Calculated properties

With r²SCAN, we obtain for O vacancy with 2 added H atoms near the amorphous Al2O3/amorphous InGaZnO4 interface (2.5 Å into the amorphous InGaZnO4 from interface 2) (remark: one site in one model; includes a wider rearrangement of the stack; not checked against measurements) a binding energy (positive if bound) relative to 2 separate atoms of interstitial H 4.7 Å into the amorphous InGaZnO4, Fermi level at the CBM of amorphous InGaZnO4 of -0.84 eV.